Computed values

magnesium oxide (Fm$\bar{3}$m), N-for-O substitution complexed with a Ga-for-Mg substitution, charge -1, spin 1/2, about C4v symmetry, nucleus: Mg with 6 O at 1.97 to 2.12 Å, 4.46 Å from the atom with the most spin | r2SCAN on HSE06 geometries (remark: this charge is never the stable one; the isotropic part lacks core polarization) | isotropic hyperfine constant a(²⁵Mg) -9.89 MHz | anisotropic ²⁵Mg hyperfine coupling constant b (A∥ = a + 2b) -0.43 MHz